Relaxed structures from a DFT study of Ru(Me-amd)2(CO)2 adsorbed on Ru(10-15) precovered with 1.8 Me-amd per nm²

They can include metastable forms and reference structures, such as a clean host or a free molecule. Learned potentials proposed many of the starting structures, and made any amorphous part.

A slab (C22H45N10O2Ru101), relaxed in rev-vdW-DF2 with the first 50 atoms held:
180
Lattice="14.2115 0 0 -6.4626 11.9131 0 0 0 35" pbc="T T F"
Ru 7.378 0.919 6
Ru 6.086 3.301 6
Ru 4.793 5.684 6
Ru 3.501 8.067 6
Ru 2.208 10.449 6
Ru 0.273 0.148 6.134
Ru -1.02 2.53 6.134
Ru -2.312 4.913 6.134
Ru -3.605 7.296 6.134
Ru -4.897 9.678 6.134
Ru 4.793 1.058 6.803
Ru 3.501 3.441 6.803
Ru 2.208 5.824 6.803
Ru 0.916 8.206 6.803
Ru -0.377 10.589 6.803
Ru 11.899 0.287 6.937
Ru 10.607 2.67 6.937
Ru 9.314 5.053 6.937
Ru 8.022 7.435 6.937
Ru 6.729 9.818 6.937
Ru 2.208 1.198 7.607
Ru 0.916 3.581 7.607
Ru -0.377 5.963 7.607
Ru -1.669 8.346 7.607
Ru -2.962 10.729 7.607
Ru 9.314 0.427 7.741
Ru 8.022 2.81 7.741
Ru 6.729 5.192 7.741
Ru 5.437 7.575 7.741
Ru 4.144 9.957 7.741
Ru -0.377 1.338 8.411
Ru -1.669 3.72 8.411
Ru -2.962 6.103 8.411
Ru -4.254 8.485 8.411
Ru -5.547 10.868 8.411
Ru 6.729 0.567 8.544
Ru 5.437 2.949 8.544
Ru 4.144 5.332 8.544
Ru 2.852 7.714 8.544
Ru 1.559 10.097 8.544
Ru 11.25 1.477 9.214
Ru 9.957 3.86 9.214
Ru 8.665 6.242 9.214
Ru 7.372 8.625 9.214
Ru 6.08 11.008 9.214
Ru 4.144 0.706 9.348
Ru 2.852 3.089 9.348
Ru 1.559 5.471 9.348
Ru 0.267 7.854 9.348
Ru -1.026 10.237 9.348
Ru 8.663 1.618 10.019
Ru 7.374 4.004 10.017
Ru 6.092 6.388 10.014
Ru 4.798 8.771 10.013
Ru 3.502 11.146 10.018
Ru 1.566 0.851 10.118
Ru 0.278 3.228 10.122
Ru -1.016 5.611 10.114
Ru -2.306 7.996 10.122
Ru -3.595 10.379 10.117
Ru 6.081 1.757 10.775
Ru 4.79 4.14 10.794
Ru 3.495 6.525 10.792
Ru 2.202 8.909 10.796
Ru 0.912 11.291 10.778
Ru 10.597 5.738 10.937
Ru 9.299 8.136 10.945
Ru 8.013 10.518 10.943
Ru 13.172 0.995 10.957
Ru 11.879 3.36 10.956
Ru 3.484 1.882 11.649
Ru -0.402 9.042 11.647
Ru -1.678 11.422 11.643
Ru 10.581 1.115 11.699
Ru 9.288 3.503 11.718
Ru 2.182 4.259 11.652
Ru 8.002 5.882 11.731
Ru 0.881 6.649 11.654
Ru 6.711 8.277 11.728
Ru 5.435 10.653 11.719
Ru 0.884 2.028 12.339
Ru -0.414 4.387 12.343
Ru -1.703 6.789 12.337
Ru -3.004 9.163 12.337
Ru -4.271 11.547 12.324
Ru 7.925 1.221 12.486
Ru 6.663 3.602 12.482
Ru 5.388 6.008 12.473
Ru 4.094 8.39 12.474
Ru 2.771 10.771 12.48
Ru 11.344 4.6 13.119
Ru 10.001 6.967 13.085
Ru 8.707 9.38 13.14
Ru 12.52 2.206 13.151
Ru 4.183 3.847 13.228
Ru 2.899 6.198 13.226
Ru 1.628 8.556 13.228
Ru 7.511 11.751 13.16
Ru 5.465 1.419 13.306
Ru 0.291 10.949 13.306
H 5.231 11.738 14.711
N 11.322 1.892 14.82
H 7.875 7.229 14.891
H 9.999 0.231 15.018
N 10.671 4.117 14.968
N 4.775 0.827 15.127
N 8.019 9.305 15.066
N -0.64 10.662 15.102
N 7.742 11.6 15.209
C 11.042 0.518 15.253
H 10.3 6.154 15.279
H -1.239 8.623 15.341
H 2.817 1.633 15.392
H 0.289 1.748 15.379
C 10.592 2.853 15.407
H 8.864 5.108 15.529
H 0.503 8.95 15.491
H 4.171 2.766 15.626
C -1.603 11.474 15.567
C 9.956 5.173 15.674
C 7.77 7.998 15.67
C -0.498 9.345 15.731
C 3.838 1.729 15.8
C 7.784 10.402 15.805
C 0.066 0.896 16.034
H 8.894 1.768 16.127
H 6.74 7.92 16.062
H 11.21 0.383 16.337
H -2.805 9.876 16.366
H -3.588 11.462 16.4
H 13.327 1.118 16.546
C 9.64 2.48 16.517
H 8.481 7.776 16.488
C -2.631 10.945 16.542
H 0.863 0.824 16.795
H 10.189 5.186 16.755
H -0.576 9.401 16.83
H 3.814 1.569 16.892
H 9.099 3.344 16.91
C 7.56 10.251 17.29
H 10.162 1.985 17.35
H 6.673 9.624 17.469
H -2.32 11.075 17.592
H 8.413 9.742 17.768
H 7.396 11.209 17.791
O 12.688 0.706 19.938
C 12.719 0.575 21.092
H 11.485 3.62 22.021
H 7.484 9.097 22.135
H 10.011 2.879 22.679
H 1.018 3.163 22.788
C 11.014 3.26 22.948
O 3.8 10.645 22.94
C 4.732 11.339 22.936
Ru 12.744 0.462 22.951
H -3.638 10.691 22.983
N 7.811 10.954 23.045
N 0.537 1.159 23.147
H 8.967 9.188 23.12
C 7.92 9.523 23.054
C -5.434 11.839 23.276
N 11.822 2.235 23.548
H 3.107 0.432 23.556
C 1.152 2.388 23.56
H 10.88 4.125 23.619
C -4.022 11.48 23.643
H 2.233 2.283 23.749
H 7.371 9.082 23.907
H 0.691 2.774 24.49
H -3.968 11.105 24.677
C 12.077 2.078 24.843
N 12.644 0.886 25.045
H -2.051 4.084 25.622
C 11.757 3.099 25.898
H 10.668 3.207 26.014
H 0.237 0.708 26.143
C 13.37 0.463 26.209
H 6.83 11.283 26.308
H 12.177 2.817 26.87
H 12.982 0.908 27.14
